Calculated properties

- ordered Sc0.5Al0.5N in P4/mmm, -2% isotropic strain within the (001) plane: PBE total energy per atom referenced to zero strain 11.84 meV/atom, mean in-plane stress σ∥ (positive = tensile) -9.585 GPa